First-principles data

ZrS2 (zirconium disulphide), isolated sheet, uniaxial strain of -1.5% parallel to the shortest primitive vector by WC => lowest zone-centre optic mode frequency (negative when imaginary) 156.4 1/cm